Calculated properties

[r2SCAN meta-GGA] Be8Se7O (P3m1): electron band mass = 0.39 mₑ
[r2SCAN meta-GGA] ordered Si0.25Ge0.75C (Cm): electron band mass = 0.57 mₑ